## A-La₂O₃, Sn substituting for La, -2 charge state, S = 1/2, symmetry close to C1
PBEsol on HSE06 geometries results
remark: this charge is never the stable one
total lanthanum spin population: 0.24 electrons
total oxygen spin population: 0.41 electrons
total tin spin population: 0.35 electrons

## monoclinic ZrO₂, Y substituting for Zr next to La substituting for Zr, -1 charge state, S = 1/2, symmetry close to C1
r²SCAN on HSE06 geometries results
remark: this charge is never the stable one
total lanthanum spin population: 0.03 electrons
total oxygen spin population: 0.99 electrons
total yttrium spin population: -0.01 electrons
total zirconium spin population: -0.02 electrons